First-principles data

With scalar-relativistic r2SCAN, we obtain for a neutral Xe atom interacting with a neutral Lu atom in vacuum (lowest state found, E(AB) − E(A) − E(B)) (remark: not checked against measurements) an interaction energy (0.4 Å apart) of 8303.9 eV, an interaction energy (0.45 Å apart) of 5710.6 eV, an interaction energy (0.5 Å apart) of 4057.8 eV, an interaction energy (0.6 Å apart) of 2203.4 eV, an interaction energy (0.7 Å apart) of 1256.1 eV and an interaction energy (0.8 Å apart) of 743.3 eV.
With scalar-relativistic r2SCAN, we obtain for a neutral Kr atom interacting with a neutral Pt atom in vacuum (lowest state found, E(AB) − E(A) − E(B)) (remark: not checked against measurements; lacks spin-orbit coupling, which matters here) an interaction energy (1.8 Å apart) of 4.718 eV, an interaction energy (2 Å apart) of 1.229 eV, an interaction energy (2.2 Å apart) of 0.155 eV, an interaction energy (2.4 Å apart) of 0.009 eV and an interaction energy (2.6 Å apart) of 0.033 eV.
Calculations on a neutral Mn atom interacting with a neutral Ta atom in vacuum (lowest state found, E(AB) − E(A) − E(B)) with scalar-relativistic LDA (remark: not checked against measurements; lacks spin-orbit coupling, which matters here) yield an interaction energy (1.6 Å apart) of -3.298 eV, an interaction energy (1.8 Å apart) of -5.000 eV and an interaction energy (2 Å apart) of -4.509 eV.
Calculations on a neutral Si atom interacting with a neutral Hg atom in vacuum (lowest state found, E(AB) − E(A) − E(B)) with scalar-relativistic r2SCAN (remark: not checked against measurements) yield an interaction energy (1.2 Å apart) of 54.28 eV, an interaction energy (1.3 Å apart) of 35.15 eV, an interaction energy (1.4 Å apart) of 22.78 eV, an interaction energy (1.5 Å apart) of 14.63 eV, an interaction energy (1.6 Å apart) of 9.204 eV and an interaction energy (1.8 Å apart) of 3.158 eV.
With scalar-relativistic PBE0, we obtain for an isolated pair of neutral Na and Hg atoms (lowest electronic state found, relative to the separate atoms) (remark: not checked against measurements) an interaction energy (1.2 Å apart) of 49.80 eV, an interaction energy (1.3 Å apart) of 33.25 eV, an interaction energy (1.4 Å apart) of 22.48 eV, an interaction energy (1.5 Å apart) of 15.43 eV, an interaction energy (1.6 Å apart) of 10.74 eV and an interaction energy (1.8 Å apart) of 5.333 eV.
With scalar-relativistic MP2, we obtain for a neutral Na atom interacting with a neutral Cs atom in vacuum (lowest state found, E(AB) − E(A) − E(B)) (remark: not checked against measurements) an interaction energy (0.6 Å apart) of 685.7 eV, an interaction energy (0.7 Å apart) of 425.4 eV, an interaction energy (0.8 Å apart) of 263.9 eV, an interaction energy (0.9 Å apart) of 166.9 eV, an interaction energy (1 Å apart) of 109.5 eV and an interaction energy (1.1 Å apart) of 74.86 eV.
Calculations on a neutral Ar atom interacting with a neutral Cr atom in vacuum (lowest state found, E(AB) − E(A) − E(B)) with scalar-relativistic r2SCAN (remark: not checked against measurements) yield an interaction energy (0.2 Å apart) of 8297.1 eV, an interaction energy (0.25 Å apart) of 5257.3 eV, an interaction energy (0.3 Å apart) of 3448.8 eV, an interaction energy (0.35 Å apart) of 2351.0 eV, an interaction energy (0.4 Å apart) of 1647.0 eV and an interaction energy (0.45 Å apart) of 1185.0 eV.
Calculations on a neutral F atom interacting with a neutral Cs atom in vacuum (lowest state found, E(AB) − E(A) − E(B)) with scalar-relativistic Hartree-Fock (remark: not checked against measurements) yield an interaction energy (1.1 Å apart) of 48.97 eV, an interaction energy (1.2 Å apart) of 29.84 eV, an interaction energy (1.3 Å apart) of 18.22 eV, an interaction energy (1.4 Å apart) of 11.00 eV, an interaction energy (1.5 Å apart) of 6.338 eV and an interaction energy (1.6 Å apart) of 3.194 eV.
With scalar-relativistic r2SCAN, we obtain for an isolated pair of neutral Na and Tc atoms (lowest electronic state found, relative to the separate atoms) (remark: not checked against measurements; r2SCAN's free Tc atom has a configuration that isn't the lowest in CCSD(T)) an interaction energy (1.4 Å apart) of 16.20 eV, an interaction energy (1.5 Å apart) of 10.86 eV, an interaction energy (1.6 Å apart) of 7.488 eV, an interaction energy (1.8 Å apart) of 3.424 eV, an interaction energy (2 Å apart) of 1.295 eV and an interaction energy (2.2 Å apart) of 0.151 eV.
Calculations on a neutral Sn atom interacting with a neutral Tl atom in vacuum (lowest state found, E(AB) − E(A) − E(B)) with scalar-relativistic ωB97M-V (remark: not checked against measurements) yield an interaction energy (0.4 Å apart) of 8775.3 eV, an interaction energy (0.45 Å apart) of 6143.7 eV, an interaction energy (0.5 Å apart) of 4456.3 eV, an interaction energy (0.6 Å apart) of 2512.1 eV, an interaction energy (0.7 Å apart) of 1458.7 eV and an interaction energy (0.8 Å apart) of 874.0 eV.
Calculations on a neutral Ru atom interacting with a neutral Cs atom in vacuum (lowest state found, E(AB) − E(A) − E(B)) with scalar-relativistic MP2 (remark: not checked against measurements) yield an interaction energy (2.4 Å apart) of -1.149 eV.
Calculations on a neutral Ag atom interacting with a neutral Te atom in vacuum (lowest state found, E(AB) − E(A) − E(B)) with scalar-relativistic MP2 (remark: not checked against measurements) yield an interaction energy (1.5 Å apart) of 28.22 eV, an interaction energy (1.6 Å apart) of 17.31 eV, an interaction energy (1.8 Å apart) of 5.569 eV, an interaction energy (2 Å apart) of 0.611 eV, an interaction energy (2.2 Å apart) of -1.357 eV and an interaction energy (2.4 Å apart) of -1.977 eV.
With scalar-relativistic ωB97M-V, we obtain for a neutral C atom interacting with a neutral Cu atom in vacuum (lowest state found, E(AB) − E(A) − E(B)) (remark: not checked against measurements) an interaction energy (0.9 Å apart) of 34.15 eV, an interaction energy (1 Å apart) of 19.94 eV, an interaction energy (1.1 Å apart) of 11.14 eV, an interaction energy (1.2 Å apart) of 5.594 eV, an interaction energy (1.3 Å apart) of 2.133 eV and an interaction energy (1.4 Å apart) of 0.023 eV.
With scalar-relativistic ωB97M-V, we obtain for a neutral Al atom interacting with a neutral Sb atom in vacuum (lowest state found, E(AB) − E(A) − E(B)) (remark: not checked against measurements) an interaction energy (0.6 Å apart) of 736.2 eV, an interaction energy (0.7 Å apart) of 456.6 eV, an interaction energy (0.8 Å apart) of 280.4 eV, an interaction energy (0.9 Å apart) of 173.1 eV, an interaction energy (1 Å apart) of 109.6 eV and an interaction energy (1.1 Å apart) of 71.40 eV.
With scalar-relativistic LDA, we obtain for a neutral Sc atom interacting with a neutral Tl atom in vacuum (lowest state found, E(AB) − E(A) − E(B)) (remark: not checked against measurements) an interaction energy (0.3 Å apart) of 9590.6 eV, an interaction energy (0.35 Å apart) of 6435.2 eV, an interaction energy (0.4 Å apart) of 4424.7 eV, an interaction energy (0.45 Å apart) of 3126.3 eV, an interaction energy (0.5 Å apart) of 2274.9 eV and an interaction energy (0.6 Å apart) of 1280.8 eV.
Calculations on a neutral B atom interacting with a neutral O atom in vacuum (lowest state found, E(AB) − E(A) − E(B)) with scalar-relativistic LDA (remark: not checked against measurements) yield an interaction energy (0.05 Å apart) of 8367.5 eV, an interaction energy (0.07 Å apart) of 5369.4 eV, an interaction energy (0.1 Å apart) of 3238.2 eV, an interaction energy (0.125 Å apart) of 2293.7 eV, an interaction energy (0.15 Å apart) of 1690.5 eV and an interaction energy (0.2 Å apart) of 990.8 eV.
Calculations on an isolated pair of neutral Rb and Cd atoms (lowest electronic state found, relative to the separate atoms) with scalar-relativistic r2SCAN (remark: not checked against measurements) yield an interaction energy (2.2 Å apart) of 3.581 eV, an interaction energy (2.4 Å apart) of 2.150 eV, an interaction energy (2.6 Å apart) of 1.244 eV, an interaction energy (2.8 Å apart) of 0.664 eV, an interaction energy (3 Å apart) of 0.307 eV and an interaction energy (3.25 Å apart) of 0.054 eV.
With scalar-relativistic PBE0, we obtain for a neutral Ne atom interacting with a neutral Br atom in vacuum (lowest state found, E(AB) − E(A) − E(B)) (remark: not checked against measurements) an interaction energy (2.8 Å apart) of 0.044 eV.
Calculations on a neutral Ti atom interacting with a neutral I atom in vacuum (lowest state found, E(AB) − E(A) − E(B)) with scalar-relativistic r2SCAN (remark: not checked against measurements) yield an interaction energy (0.6 Å apart) of 1074.2 eV, an interaction energy (0.7 Å apart) of 633.7 eV, an interaction energy (0.8 Å apart) of 401.4 eV and an interaction energy (0.9 Å apart) of 266.8 eV.
With scalar-relativistic CCSD(T), we obtain for an isolated pair of neutral Ar and Mn atoms (lowest electronic state found, relative to the separate atoms) (remark: not checked against measurements) an interaction energy (1.2 Å apart) of 34.83 eV, an interaction energy (1.3 Å apart) of 24.36 eV, an interaction energy (1.4 Å apart) of 17.24 eV, an interaction energy (1.5 Å apart) of 12.11 eV, an interaction energy (1.6 Å apart) of 8.510 eV and an interaction energy (1.8 Å apart) of 4.356 eV.
Calculations on a neutral Se atom interacting with a neutral Ta atom in vacuum (lowest state found, E(AB) − E(A) − E(B)) with scalar-relativistic MP2 (remark: not checked against measurements; lacks spin-orbit coupling, which matters here) yield an interaction energy (1.6 Å apart) of 8.516 eV, an interaction energy (1.8 Å apart) of -0.837 eV and an interaction energy (2 Å apart) of -4.295 eV.
With scalar-relativistic CCSD(T), we obtain for a neutral P atom interacting with a neutral Se atom in vacuum (lowest state found, E(AB) − E(A) − E(B)) (remark: not checked against measurements) an interaction energy (1 Å apart) of 90.28 eV, an interaction energy (1.1 Å apart) of 59.50 eV, an interaction energy (1.2 Å apart) of 37.95 eV, an interaction energy (1.3 Å apart) of 22.97 eV, an interaction energy (1.4 Å apart) of 12.80 eV and an interaction energy (1.5 Å apart) of 6.078 eV.
With scalar-relativistic MP2, we obtain for a neutral Li atom interacting with a neutral I atom in vacuum (lowest state found, E(AB) − E(A) − E(B)) (remark: not checked against measurements) an interaction energy (0.1 Å apart) of 10567.8 eV, an interaction energy (0.15 Å apart) of 5347.5 eV, an interaction energy (0.2 Å apart) of 3179.4 eV, an interaction energy (0.25 Å apart) of 2022.3 eV, an interaction energy (0.3 Å apart) of 1341.9 eV and an interaction energy (0.35 Å apart) of 929.6 eV.
Calculations on a neutral Al atom interacting with a neutral Cs atom in vacuum (lowest state found, E(AB) − E(A) − E(B)) with scalar-relativistic r2SCAN (remark: not checked against measurements) yield an interaction energy (1.2 Å apart) of 70.84 eV, an interaction energy (1.3 Å apart) of 51.00 eV, an interaction energy (1.4 Å apart) of 36.49 eV, an interaction energy (1.5 Å apart) of 25.95 eV, an interaction energy (1.6 Å apart) of 18.37 eV and an interaction energy (1.8 Å apart) of 9.131 eV.